Computed values

| Compound | Symmetry | Case | Theory | Remark | Result |
|---|---|---|---|---|---|
| molybdenum (Mo) | No. 229 | randomly distributed substitutional Mg on Mo sites, 3.0 defects per 100 lattice sites | DFT-PBEsol | - | typical Mg–Mg nearest-neighbor distance 5.32 Å; typical shortest Mg–Mo distance for each Mg atom 2.74 Å; typical Mo–Mo nearest-neighbor distance 2.68 Å |
| O interstitial near the Al2O3/GaN(0001) interface | - | 0.0 Å into the GaN from interface 2, the N face, (000-1), of GaN against Al2O3, bonded to 3 Ga at charge +2, bonded to 3 Al at charge -2, Fermi level at the VBM of GaN, against O2 molecules | HISS | one site in one model; its depth differs with its charge; not checked against measurements | E_form(q = -2) 4.68 eV |
| HfZrO4 | Pc | W on Hf's site next to interstitial H, net spin 2 μB at charge +1 and 1 μB at charge 0, in a metastable form at charge +1 | DD-r2SCAN | a lower electronic state was found; such values missed their lab check | lattice relaxation energy in charge state +1, starting from the relaxed structure of charge state 0 3.29 eV |
| α-cristobalite SiO2(101) slab with 4.9 single Si–OH groups per square nanometer of surface | - | reaction O-Pd(acac)* + HCOOH → O-Pd(O2CH)* + Hacac (co-reactant's ligand exchange; following O-H* + Pd(acac)2 → O-Pd(acac)* + Hacac; the grafted Pd is bonded to one O and one OH of the surface), simulation box cross-sectional area: 1.63 nm2 | r2SCAN+rVV10 | other bonds change too | zero-point energy correction to the reaction energy (separated reactants to separated products) 0.06 eV |
| Ti | P63/mmc | dissolved Be | PBEsol on r2SCAN geometries | the same calculation in r2SCAN missed its lab check | activation energy for interstitial diffusion at equilibrium, referenced to the most stable site 1.85 eV |
| HfAl2O5 (amorphous) | - | - | DD-PBE0 on r2SCAN+rVV10 cells | a learned potential made the glass | calculated tail-to-tail band gap 7.15 eV |
| amorphous indium gallium oxide with an atomic In:Ga ratio of 1:1 | - | In atom (bonded to 4 O; to 5 O without the defect; 2.63 Å from the defect) at an O vacancy (charge +2; the missing O was bonded to 3 In and 1 Ga; nearest metals In at 2.3 Å, Ga at 2.4 Å, In at 2.6 Å, In at 2.8 Å and In at 3.8 Å) | LAK on r2SCAN geometries | such values missed their lab check, which had only other elements; a learned potential made the glass | ¹¹⁵In NQCC (C_Q) 255 MHz |
| indium arsenide (InAs) | No. 216 | (111)[11-2] shear at a constant hydrostatic pressure of 4 GPa, other stress components relaxed, stress and strain relative to the hydrostatic state | RPBE | - | true shear stress at a shear strain of 21% 2.50 GPa; true shear stress at a shear strain of 24.5% 2.64 GPa; true shear stress at a shear strain of 28% 2.72 GPa; true shear stress at a shear strain of 31.5% 2.73 GPa; true shear stress at a shear strain of 35% 2.65 GPa |
| bimolecular gas-phase exchange CoCl2 + Si2H6 → CoHCl + SiH3SiH2Cl | - | - | r2SCAN-D4//ωB97X-D3(BJ) | not checked against measurements | 298 K reaction enthalpy 81.8 kJ/mol |
| bare W(110) | - | band of the antisymmetric C-H stretch of CH3 bonded to N (mixed with the C-H stretch of CH3 bonded to Si and W; 2 modes per cell) at the reacting site after the step SiMe3(NMe2) → SiMe3* + NMe2*, 1.1 nm² cell | DFT-PBEsol | the product may have lower forms | mean bond distance of the stretching bonds 1.109 Å |
| In-Ga-Zn oxide (amorphous, 1:2:1 metal atomic ratio) | - | O atom (neighbours Ga at 1.85 Å (which has 4 O), Ga at 1.87 Å (5 O), Zn at 2.00 Å (4 O), Ga at 2.14 Å (5 O)), pristine, quenched model 7, 1 eV broadening, energies calibrated against the measured ZnO peak | LAK with a full core hole on r2SCAN geometries | not checked against measurements; a learned potential made the glass | maximum cross-section σ_max of the 1st of 3 O K-edge absorption peaks 1.08 Mb; X-ray absorption cross-section σ at the 2nd of 3 O K-edge peaks 1.00 Mb; O K-edge XAS peak height (absolute cross section, 3rd of 3 peaks) 0.48 Mb |
| reaction Ru(PhEt)* → Ru(cyclo[C(CH2CH2)CHCHCHCHCH])* + H* on Ru(10-15) | - | PhEt: ethylbenzene | harmonic transition-state theory on RPBE//rev-vdW-DF2 | an adsorbate's ring lies on the surface, and has nearly left its metal | 200 °C forward rate constant, log10(k/s⁻¹) 9.3; 300 °C forward rate constant, log10(k/s⁻¹) 9.9; 400 °C forward rate constant, log10(k/s⁻¹) 10.3 |
| gas-phase oxidative addition Pt(acac)2 + CH4 → PtH(acac)2(CH3) | - | acac: acetylacetonate | PBE0-D3(BJ)//ωB97X-D3(BJ) | the same calculation in ωB97M-V missed its lab check on transition metals' reaction enthalpies | 298 K reaction enthalpy 61.1 kJ/mol |
| amorphous Ga-Zn oxide (Ga:Zn = 1:1) | - | H atom (neighbours Ga at 1.69 Å (which has 2 O), Zn at 1.90 Å (3 O), Zn at 1.90 Å (4 O); nearest O at 2.47 and 2.55 Å) at an O vacancy holding one H (charge -1; as H on metal; the missing O was bonded to 2 Ga and 2 Zn; nearest metals Ga at 1.1 Å, Ga at 1.7 Å, Zn at 2.3 Å, Zn at 2.4 Å and Zn at 3.5 Å) | LAK on r2SCAN geometries | such values missed their lab check, which had only other elements; a learned potential made the glass; metals trap two of the electrons | ²H quadrupolar coupling constant (C_Q) 0.047 MHz; EFG tensor asymmetry 0.59 |
| aqueous-phase reaction SiH3-SiH3 + OH⁻ (Si–Si cleavage, Si cluster model) | - | 1 further explicit water, etchant at 1 mol/L, associative path | r2SCAN-D4/SMD//B3LYP-D4 | this method missed its lab check; the change with temperature is unreliable; with so few waters the barrier may be far off | log10(k_Eyring/s⁻¹) per bond at 80 °C with 1 mol/L etchant 6.7 |
| Zn and Zr co-doped wurtzite AlN (8.33% and 8.33% of cation sites, respectively) | - | (0001) epitaxial film, -3% biaxial strain, alloy modeled by one Al40Zn4Zr4N48 SQS, polarization reversal of 48 formula units along the lowest path found without constraints | r2SCAN+rVV10 | - | transition-state cell volume normalized per cation site 21.38 Å³; c/a ratio at the transition state 1.707; calculated E_gap (at the transition state) 2.39 eV |
| (10-10) surface of AlN, capped with one NH2 per top-layer Al and one H per top-layer N, after uptake of 2.2 HF per nm² | - | removal of one surface atom as NH3(g), periodic surface cell, 0.93 nm² in area | rev-vdW-DF2//r2SCAN+rVV10 | not checked against measurements; an upper bound | lowest-energy removal cost among the sites examined, any ligands taken off the surface 0.45 eV |
| In-Ga-Zn oxide (amorphous, 2:1:1 metal atomic ratio) | - | In atom (neighbours O at 2.03, 2.07, 2.12, 2.15 and 2.16 Å; nearest metal In at 3.14 Å; 4.92 Å from the defect) at an O vacancy with one H 3.2 Å away (charge 0; as H on metal; the missing O was bonded to 2 Ga and 1 Zn; the metals nearest to the vacant site are Ga at 1.8 Å, In at 1.9 Å, Zn at 1.9 Å, Ga at 3.2 Å and Ga at 3.3 Å) | DFT-r2SCAN | not checked against measurements; a learned potential made the glass; this method's Ga and In couplings were 30 to 70% too small in two measured radicals; the isotropic part lacks core polarization; this form is never the stable one in HSE06 | ¹¹⁵In isotropic hyperfine coupling constant 101 MHz; smallest-magnitude principal value of the ¹¹⁵In hyperfine tensor 99.0 MHz; ¹¹⁵In hyperfine coupling tensor principal component (intermediate in magnitude) 99.0 MHz; ¹¹⁵In hyperfine coupling tensor principal component (largest in magnitude) 105 MHz |
| TS of the protolysis SiHCl2F(g) + HF(g) → SiHClF2(g) + HCl(g) | - | singlet pathway | ωB97X-D3(BJ) | - | H-Cl distance (forming bond) 1.68 Å; Mayer bond order of the developing hydrogen–chlorine bond 0.35 |
| clean (10-10) surface of β-Si3N4 | - | surface N atom (bonded to 3 Si; 2.0 Å below the adsorbate-free surface's top heavy atom; N-Si 1.72 to 1.75 Å) beside reacted SiH4 (split into SiH3 (on N) and H (on Si)), θ = 0.76 nm⁻² | HSE06 ΔSCF on r2SCAN+rVV10 geometries | its lab check passed, but had no case like this; other products may be lower | N 1s core-level binding energy (CLBE, from the surface's pre-adsorption vacuum level, aligned to one measured peak) 402.81 eV; binding energy offset of the nitrogen 1s photoemission peak from the substrate's own peak -0.78 eV |
| the aqueous cleavage of the Si-H bond of SiH(GeH3)(OH)-H (a cluster model of SiGe) by F⁻ | - | 3 further explicit waters, etchant at 1 mol/L, associative path | ωB97M-V/SMD//B3LYP-D4 | this method missed its lab check; rough, as its top isn't a saddle | Gibbs energy of activation at 25 °C taken as the largest increase from the reactants or any preceding minimum 82.1 kJ/mol; log10(k_Eyring/s⁻¹) per bond at 25 °C with 1 mol/L etchant -1.6; per-bond log_10(k_TST/L mol⁻¹ s⁻¹) at 25 °C in the dilute limit -1.6 |
| transition state of the gas-phase reaction MoCp2 + Si(OH)2(OSiH3)2 → MoH(OSi(OH)(OSiH3)2)Cp2 | - | triplet path; second reactant: a molecular model of a geminal silanol; surface modeled: silica | ωB97X-D3(BJ) | - | distance between the H and O atoms of the bond being broken 1.60 Å; H–O Mayer BO (bond being broken) 0.11; Mo-H distance (forming bond) 1.69 Å; Mayer bond order of the developing molybdenum–hydrogen bond 0.69; Mo-O distance (forming bond) 2.83 Å; Mayer bond order of the developing molybdenum–oxygen bond 0.17 |
| MoCl5 adsorbed on GaN(0001), with NH2 on three in four of the top Ga atoms and NH3 on the rest | - | coverage 0.95 per nm², intact | RPBE-D3//r2SCAN+rVV10 | not checked against measurements; the gap nearly closes, so it's sensitive to the cell and method; the slab has an unscreened polarization field | adsorption energy, negative when adsorption is favourable -0.64 eV |
| niobium arsenide (NbAs) | No. 109 | freestanding 4.12 nm thick membrane with (001) surface orientation, made, asymmetric slab of 28 atomic layers, Nb-terminated top surface | RPBE on rescaled r2SCAN geometries | - | g(EF), electronic density of states per atom at the Fermi level 0.214 states/(eV atom) |
| NbN(100), initially unterminated, after 1.3 N/nm² were exchanged for 3 Cl each | - | reaction N(surface) + 3/2 Cl2(g) → 3 Cl(surface) + 1/2 N2(g), periodic surface cell, 0.78 nm² in area | RPBE//r2SCAN+rVV10 | not checked against measurements | coverage-averaged reaction energy, 0 → this coverage -4.74 eV |
| Hf(HCl)(NH2)CpCl adsorbed on Hf/N-terminated HfN(100) | - | - | rev-vdW-DF2 | some starts fell apart, so it may be short-lived | largest C-C bond length inside the adsorbate 1.58 Å; maximum Hf–Cl bond distance in the adsorbate 3.11 Å; adsorbate Cl–H bond length 1.31 Å; adsorbate Hf–N bond length 2.20 Å |
| the aqueous equilibrium [Zr(OH)4(H2O)2] + C6H9N3O2 ⇌ [Zr(C6H8N3O2)(OH)3(H2O)] + 2 H2O | - | ligand, in any protonation state: L-histidinate | ωB97M-V/SMD//B3LYP-D4 with 12 explicit outer waters | not checked against measurements, and ωB97M-V/SMD's mean absolute error on binding constants is 2.5 log units | decimal logarithm of the equilibrium constant K at 25 °C 4.0; ΔG°_rxn(25 °C) -22.8 kJ/mol |
| ruthenium monosilicide (RuSi) | No. 221 | Si-site Rh | optB86b-vdW on r2SCAN geometries | not checked against measurements | heat of solution of rhodium (references: bulk Rh and bulk Si) 1.97 eV |
| C2H2 adsorbed on Rh(100) | - | - | r2SCAN+rVV10//rev-vdW-DF2 | the same calculation in rev-vdW-DF2 missed its lab check | surface binding energy of the adsorbate, Eb (negative if bound) -3.66 eV; formation energy referenced to gas-phase CH4 and H2 1.25 eV |
| amorphous In-Zn oxide (In:Zn = 2:1) | - | O atom (bonded to 2 In and 2 Zn; 2.97 Å from the defect) at interstitial H (charge -1; as H on metal; nearest metals Zn at 1.6 Å, Zn at 1.7 Å, In at 2.9 Å, In at 3.3 Å and Zn at 3.6 Å) | LAK on r2SCAN geometries | such values missed their lab check; a learned potential made the glass; usually not the lowest form at this charge; includes a lasting rearrangement of the glass | C_Q(¹⁷O) 1.49 MHz |
| ZrSiO4 | I41/amd | F on O's site next to a vacancy of Si, charge -3, atom: O with 2 Zr at 1.93 to 1.99 Å, 1.8 Å from the defect | PBEsol ΔSCF on r2SCAN geometries | such values missed their lab check | change in oxygen 1s binding energy from its perfect-crystal value -2.70 eV |
| baddeleyite-type hafnium oxide | - | Hf-site Sr next to a Li interstitial defect, spin-1/2 center with charge 0 and roughly C1 symmetry | DD-PBE0 on HSE06 geometries | this charge is never the stable one | combined contribution of all hafnium atoms to the net spin magnetisation -0.03 electrons; combined contribution of all lithium atoms to the net spin magnetisation 0.00 electrons; combined contribution of all oxygen atoms to the net spin magnetisation 1.02 electrons; combined contribution of all strontium atoms to the net spin magnetisation 0.01 electrons |